glassy SrTiO3, reaction Ti-O + NH3 → Ti-NH2 + H-O of one molecule with one Ti-O bond, for cleavage of an individual 1.77 Å Ti–O bond chosen for a low-lying transition state, target Ti bearing 5 O, departing O shared by 1 Ti and 3 Sr at 91°, 100° and 147° to that bond
functional: rev-vdW-DF2 on r²SCAN+rVV10 geometries
remark: barely checked against measurements; a learned potential made the glass; other bonds change too; probably about 0.2 eV too low, to judge by coupled cluster on molecules; the search is unsure in glasses with a metal; includes the molecule's move from another atom, where it may react more easily; the attacked bond doesn't fully break
activation barrier ΔE‡ referenced to the molecule's most stable precursor state at the bond: 0.31 eV

clean AlN(11-20), reaction N2H4(g) → N2H3* + H* (dissociative adsorption; N2H3 goes to the Al atom and H to the N atom) at two bonded surface atoms (bare Al and bare N), 1.07 nm² cell
functional: RPBE//r²SCAN+rVV10
remark: r2SCAN+rVV10 missed its lab check on barriers
E(TS) − E(adsorbed reactants): 1.49 eV
energy of the activated complex with the isolated reactants taken as zero: -0.04 eV
ΔE‡_rev: 1.13 eV

hydroxylated beta-Ga2O3 (010) surface with 5.8 terminal and 5.8 bridging OH groups per square nanometre, reaction O-H* + SnCl4 → O-SnCl3* + HCl (first ligand exchange), 1.37 nm² supercell
functional: HSE06-D3(BJ)//r²SCAN+rVV10
remark: r2SCAN+rVV10 missed its lab check on barriers
surface reaction barrier from the adsorbed reactant, E_act: 1.36 eV
ΔE‡ measured from the infinitely separated reactants: -0.53 eV
energy barrier of the reverse surface reaction, from adsorbed products: 0.10 eV

4H-SiC(0001) slab whose top-layer Si atoms are each capped with a single H, etch step (*C)3Si• + CF4(g) → (*C)3SiF + CF3(g) (the dangling bond taking F from CF4), cell area 0.98 nm²
functional: HSE06-D3(BJ)//r²SCAN+rVV10
remark: this method missed its lab check on barriers; on the hexagonally stacked one of this polytype's two terraces; semilocal DFT tends to lower or remove radicals' barriers
E(TS) − E(adsorbed reactants): 1.30 eV
transition-state energy minus the sum of the isolated reactant energies: 1.18 eV
backward activation energy Ea,b (adsorbed products as reference): 2.36 eV

H-saturated Si(100)-(2×1) dimer surface, one H per dimer atom, reaction Si-H* + VOCl3 → Si-VOCl2* + HCl (ligand exchange on a hydrogen-ended surface), 1.18 nm² supercell
functional: HSE06-D3(BJ)//r²SCAN+rVV10
remark: not checked against measurements
surface reaction barrier from the adsorbed reactant, E_act: 1.25 eV
ΔE‡ measured from the infinitely separated reactants: 0.73 eV
energy barrier of the reverse surface reaction, from adsorbed products: 0.21 eV

hydroxylated (0001) surface of α-Al2O3 with a bridging OH density of 15.3 nm⁻², reaction Cr(CO)6 → Cr(CO)5* + CO (neutral ligand's displacement), 1.37 nm² supercell
functional: HSE06-D3(BJ)//r²SCAN+rVV10
remark: not checked against measurements; the saddle may be that of another motion
surface reaction barrier from the adsorbed reactant, E_act: 1.56 eV
ΔE‡ measured from the infinitely separated reactants: 1.02 eV
energy barrier of the reverse surface reaction, from adsorbed products: 0.83 eV
energetic span of the reaction path, desorption included (largest rise from any state to a later one): 1.56 eV

LiF (100), ligand transfer F* + SiBr4 → Br* + SiFBr3, which hands Br to a top Li atom (originally bonded to 5 F), 1.18 nm² supercell
functional: rev-vdW-DF2//r²SCAN+rVV10
remark: r2SCAN+rVV10 missed its lab check on barriers; the saddle may be that of another motion
forward activation barrier starting from the adsorbed reactant: 0.93 eV
relative energy of the transition state, with the separated reactants as zero: 0.59 eV
transition-state energy relative to the adsorbed products: 1.04 eV
effective barrier including desorption, defined as the largest rise from any state to a later state: 0.93 eV

H-terminated Ge(001)-(2×1), reaction GeH3SiH3(g) + H* → SiH3* + GeH4(g) (exchange with a surface group; the molecule's Si atom gives one of its own H atoms to the leaving group, and takes the surface's) at a surface Ge atom, 2.56 nm² supercell
functional: ωB97M-V//r²SCAN+rVV10
remark: not checked against measurements; a higher saddle may lie on the way; a lower path may exist
surface reaction barrier from the adsorbed reactant, E_act: 2.31 eV
ΔE‡ measured from the infinitely separated reactants: 1.80 eV
energy barrier of the reverse surface reaction, from adsorbed products: 2.34 eV
energetic span of the reaction path, desorption included (largest rise from any state to a later one): 2.31 eV